Simulation summary

HSE06 hybrid DFT predicts that oxygen interstitial in a-InGaZnO4 (site-averaged value) (remark: a learned potential made the glass; not checked against measurements; it may sooner change its charge at most sites; a lower hop is often missed) has a lowest single-hop barrier (charge 0, the O-O bond passes to another pair of O) of 1.31 eV.